Calculated properties

a-HfO2 (6.7 OH/nm²), reaction O-H* + HfCp(OMe)3 → O-Hf(OMe)3* + CpH (HfCp(OMe)3 = (cyclopentadienyl)trimethoxohafnium) at a full inhibitor layer of butanethiol (bound by BuSH + OH* → C4H9S* + H2O; 3.3 per nm²), less one molecule per cell,, supercell area 1.19 nm², p_gas = 10 Pa by transition-state theory on rev-vdW-DF2//r2SCAN+rVV10 (remark: not checked against measurements; one patch of a glass that a learned potential made; with estimated vibrations) => log10 of the net rate per site in s⁻¹ at 150 °C, ignoring competing reactions -7.5, log10 of the net rate per site in s⁻¹ at 250 °C, ignoring competing reactions -7.5, log10 of the net rate per site in s⁻¹ at 350 °C, ignoring competing reactions -7.4
bare amorphous Al2O3, bis(ethylbenzene)molybdenum adsorbed, 1.11 nm² cell by transition-state theory on HSE06-D3(BJ)//r2SCAN+rVV10 (remark: not checked against measurements; crowded by its periodic images; includes a rearrangement of the surface; one patch of a glass that a learned potential made) => E_a(molecular desorption, 250 °C) in the Arrhenius rate law 1.74 eV, log10 of the rate coefficient for molecular desorption in s⁻¹ at 150 °C -1.7, log10 of the rate coefficient for molecular desorption in s⁻¹ at 250 °C 2.3, log10 of the rate coefficient for molecular desorption in s⁻¹ at 350 °C 5.0, log10 of the rate coefficient for molecular desorption in s⁻¹ at 450 °C 6.9